| Compound | Symmetry | System | measured | Functional | Calculated energy gap [eV] |
|---|---|---|---|---|---|
| zinc-blende Si0.5Ge0.5 | - | (110) slab, slab thickness 15.7 Å, H-passivated | Si0.5Ge0.5 (alloy, amorphous): optical gap 1.45 eV (film, hydrogenated a-Si,Ge:H, about 50 at.% Ge, glow discharge, Tauc plot) | PBE0@PBE | 2.07 |
| HfNbB4 | Immm, #71 | - | - | DFT-PBE | 0.00 |
| ZnInAlS4 | R3m, #160 | - | - | DFT-PBE | 1.30 |
| Mg2SeTe | Pmn21 | - | - | HSEsol | 2.73 |